Simulation summary

Q: What does r²SCAN+SOC give for a chlorine substitutional on sulfur (site 1 of 3) in Ta₄MoS₃Se₇ in #8 (1 of 9 replaced) (remark: doubtful: it includes the strain energy of another functional's geometry)?
A: The substitutional energy is -0.5 eV.